DFT results

According to B2GP-PLYP-D3(BJ)//ωB97X-D3(BJ), gaseous MoClBr4 (name: tetrabromochloromolybdenum) (remark: not checked against measurements; a ground state's spin is unsure) has an adiabatic ionization potential of 8.44 eV.
At the rev-vdW-DF2 level, niobium triiodide (P63/mcm) (remark: not checked against measurements; has imaginary modes; open d shells are described poorly without a U) shows a ΔfH at T = 298 K, harmonic, referenced to Nb(s) + I2(g) at p(I2) = 1 bar of -0.724 eV/atom.
According to r2SCAN on r2SCAN+rVV10 geometries, intact adsorbed MoF6 on bare Cu(111) slab (coverage = 1.14/nm2) has a Φ (with adsorbate) of 5.91 eV.
At the r2SCAN level, a Ga dangling bond (backed by three N) with added OH near the interface of Al2O3 on Al0.25Ga0.75N(0001) (in the Al0.25Ga0.75N, 0.8 Å away from interface 1 with Al2O3, gallium face (0001)) (remark: one site in one model; the site was built around H, so may be tight; a lower structure may be missing; the passivant also bonds to other atoms; not checked against measurements) shows a passivation reaction energy (negative if exothermic) exchanging atoms with O2 molecules and H2 molecules (Fermi level at mid-gap of Al0.25Ga0.75N) of -3.16 eV and a passivation reaction energy (negative if exothermic) from H2O, releasing 1/2 H2 (Fermi level at mid-gap of Al0.25Ga0.75N) of -0.67 eV.
At the HSE06 on r2SCAN geometries level, an O atom (bonded to 3 In and 1 Zn at 2.10 to 2.29 Å) in amorphous InGaZnO4 of low density (5.53 g/cm³) (defect-free, quenched sample 5) (remark: such values missed their lab check; a learned potential made the glass) shows an oxygen-17 quadrupolar coupling C_Q of 2.40 MHz.
At the r2SCAN+rVV10 level, the reaction O-[C5H13O2Si]* + Hf(NMe2)4 → O-Hf(NMe2)3* + [C5H13O2Si]NMe2* (Hf(NMe2)4 = tetrakis(dimethylamido)hafnium) at a full inhibitor layer of trimethoxy(propyl)silane (bound by Si(nPr)(OMe)3 + H* → SiC5H13O2* + CH4O; 2.0 per nm²), less one molecule per cell, on amorphous TiO2 with 4.1 OH/nm² (supercell area of 1.46 nm²) (remark: not checked against measurements; an unconfirmed saddle; one patch of a glass that a learned potential made) shows a transition-state energy relative to the separated reactants of 0.40 eV and an Ea from the adsorbed state of 1.32 eV.
At the rev-vdW-DF2 level, the Br_Si defect 3.1 Å beneath the Ni-terminated (100) surface of δ-Ni2Si (b < a < c setting) (remark: this method missed its lab check on pure metals; the clean slab may be magnetic) shows a substitution energy ΔE_sub (Br source: HBr gas minus 0.5 H2, Si sink: solid Si) of 4.07 eV.
According to r2SCAN, silicon carbide (P63mc) (polytype 4H, laterally constrained uniaxial deformation normal to (11-20)) has a volume change at 1.2% tensile strain of 1.2 %, a volume change at 3% tensile strain of 3.0 %, a volume change at 6% tensile strain of 6.0 %, a volume change at 9% tensile strain of 9.0 %, a volume change at 12% tensile strain of 12.0 % and a volume change at 15% tensile strain of 15.0 %.
At the r2SCAN level, the H(i) defect in alpha-quartz germanium dioxide (P3121) (minimum-energy configuration at every charge state) (remark: not checked against measurements) shows a lowest diagonal component of the elastic dipole tensor in its principal axes, for charge state +1 and a Fermi level at the valence band edge (positive if it swells the crystal) of -2.1 eV, an intermediate principal double-force moment of the defect (elastic dipole, positive = expansive), charge +1, Fermi level at the top of the valence band of 0.4 eV and a highest principal component of the elastic dipole tensor, P_max (charge state +1, Fermi level at the valence band maximum, positive for expansion of the host) of 2.0 eV.
At the harmonic transition-state theory on r2SCAN+rVV10//rev-vdW-DF2 level, the reaction RuO(dmbd)* → RuO* + dmbd* on Ru(10-11) (dmbd: 2,3-dimethylbutadiene) (remark: the same calculation in rev-vdW-DF2 missed its lab check on barriers; the barrier may be far too high, as the path may not begin at the reactant's lowest pose; an earlier saddle may be higher; only an estimate, as no saddle converged) shows a log10 k_fwd (s⁻¹) at 200 °C of -2.4, a log10 k_fwd (s⁻¹) at 300 °C of 0.3, a log10 k_fwd (s⁻¹) at 400 °C of 2.2 and a log10 kb (s⁻¹ per site, unit coverages) at 300 °C of -0.3.
At the r2SCAN+rVV10 level, layered hexagonal Al0.75Sc0.25N doped with 8.33 cat% Y, held flat (film constrained in plane to the (0001) net of the wurtzite phase, equibiaxial strain 0%, alloy modeled by one Al32Sc12Y4N48 SQS) shows an effective coordination number of Al of 3.5, a mean bond length around Al of 1.860 angstrom, an effective coordination number of Y of 4.5, a mean bond length around Y of 2.161 angstrom, an effective coordination number of Sc of 4.2 and a mean bond length around Sc of 2.046 angstrom.
According to r2SCAN ΔSCF, the (H(i) + F(O)) complex in rock-salt magnesium oxide (charge 0, atom: O with 6 Mg at 2.03 to 2.16 Å, 2.3 Å from the defect) (remark: such values missed their lab check) has an O 1s core-electron binding energy shift (ΔCEBE) relative to the pristine lattice of -0.33 eV, an O 1s initial-state CLS vs. defect-free bulk of -0.29 eV and a final-state contribution to the O 1s core-level shift relative to the perfect crystal of -0.04 eV.
According to ωB97M-V//ωB97X-D3(BJ), electron-impact ion-pair formation from gas-phase SiHFBrI giving SiHFI⁺ and Br⁻ (remark: not checked against measurements) has a thermochemical threshold at 0 K of 8.40 eV.
According to scalar-relativistic MP2, an isolated pair of neutral Na atoms (lowest electronic state found, relative to the separate atoms) (remark: not checked against measurements) has an interatomic potential at 0.1 Å of 9155.7 eV, an interatomic potential at 0.125 Å of 6430.4 eV, an interatomic potential at 0.15 Å of 4757.6 eV, an interatomic potential at 0.2 Å of 2875.6 eV, an interatomic potential at 0.25 Å of 1857.6 eV and an interatomic potential at 0.3 Å of 1236.3 eV.
At the HSE06 + Boltzmann transport with a constant mean free path level, the calcium cobalt silicide CaCoSi (P4/nmm) (r2SCAN-optimized geometry) (remark: the same calculation in r2SCAN missed its lab check; without dispersion, so weakly bound layers or chains may lie too far apart) shows a Hall carrier concentration nH at 295 K (from the magnitude of the mean RH) of 1.84 ×10²² cm⁻³ and a μH/λ at 295 K (mean free path λ in nm) of 2.03 cm²/Vs.
At the LDA level, wurtzite AlN with Er on 50% of the cation sites (stress-free, one quasi-random Al24Er24N48 cell, single domain) (remark: the same calculation in r2SCAN+rVV10 missed its lab check) shows a d33 of 42.0 pm/V, a d31 of -16.8 pm/V, a d15 of -2.9 pm/V and an effective d33,f of a film clamped by its substrate, along c of 17.02 pm/V.